When tetragonal KIn3As2Se2 [P-4m2] is calculated with PBEsol, the theoretical density is 4.543 g cm⁻³, the mean NN distance is 2.693 Å, the a-axis lattice constant is 4.281 Å, the length of lattice vector c is 13.79 Å and the average distance from the K site to its 4 nearest neighbors is 3.162 Å.
We ran r2SCAN on Ti2GaSi [P63/mmc] and found that its theoretical density is 4.675 g cm⁻³, its mean NN distance is 2.546 Å, its a-axis lattice constant is 3.409 Å, its length of lattice vector c is 13.66 Å and its average distance from the Ti site to its 6 nearest neighbors is 2.610 Å.
When trigonal ZnCd5S2Te4 [P3m1] is calculated with PBEsol, the theoretical density is 5.569 g cm⁻³, the mean NN distance is 2.617 Å, the a-axis lattice constant is 4.379 Å, the length of lattice vector c is 21.58 Å and the mean distance between the Zn site and its first-shell neighbors is 2.326 Å.
When orthorhombic Ti2Pb [Cmcm] is calculated with r2SCAN, the theoretical density is 8.781 g cm⁻³, the mean NN distance is 2.893 Å, the a-axis lattice constant is 3.644 Å, the b-axis length is 13.91 Å, the length of lattice vector c is 4.520 Å and the average distance from the Pb site to its 12 nearest neighbors is 3.057 Å.
We ran r2SCAN on In2AlBAs4 [Amm2] and found that its theoretical density is 5.119 g cm⁻³, its mean NN distance is 2.332 Å, its a-axis lattice constant is 3.989 Å, its b-axis length is 7.971 Å, its length of lattice vector c is 11.57 Å and its mean distance between the As site and its first-shell neighbors is 2.354 Å.
When hexagonal ZrNiGa [P6_3/mmc] is calculated with r2SCAN, the theoretical density is 7.663 g cm⁻³, the mean NN distance is 2.563 Å, the a-axis lattice constant is 4.165 Å, the length of lattice vector c is 6.335 Å and the average distance from the Ni site to its 3 nearest neighbors is 2.405 Å.
We ran PBEsol on monoclinic ZnFe2Se4 [C2/m] and found that its theoretical density is 6.835 g cm⁻³, its mean NN distance is 2.405 Å, its a-axis lattice constant is 12.69 Å, its b-axis length is 3.586 Å, its length of lattice vector c is 5.947 Å and its conventional unit-cell parameter β is 117.7 °.
When C2P2O6S2 [C2/c] (at 6 GPa) is calculated with r2SCAN+D3(BJ), the theoretical density is 2.725 g cm⁻³, the mean NN distance is 1.461 Å and the mean distance between the P site and its first-shell neighbors is 1.787 Å.